Calculated properties

crystal	case	functional	remark	net Cu loading per cycle at T = 300 °C [atoms/nm²]	net Cu loading per cycle at T = 400 °C [atoms/nm²]
thermal ALD of Cu on Cu(111) cycling Cu(dmap)2 (step 1), O$_3$ (step 2) and H$_2$ (step 3)	doses: 10 Pa for 2 s then 100 Pa for 10 s then 100 Pa for 10 s, with 5 s purges, dmap: 1-dimethylamino-2-propoxide	a mean-field microkinetic model on RPBE//rev-vdW-DF2 (worse than guessing on published processes)	this model missed its lab check; deposition by the precursor itself is probably false at low temperatures; the precursor already loosens a ligand as it lands; the model has no sink for the precursor's carbon, so any that stays limits growth; saturation is unsure, as dense layers rebuild the surface; no growth of Cu; that may be false, as this functional puts deposition too far uphill	0.00	0.00